DFT results

DFT-PBEsol gives AgCuAl₄ intermetallic in P3m1, trigonal (remark: without LO-TO splitting) a highest zone-center phonon of 324 cm-1. PET-OMat-S (machine-learned potential) gives LaYIrGa intermetallic in Amm2, orthorhombic (remark: without LO-TO splitting) a highest zone-center phonon of 187 cm-1.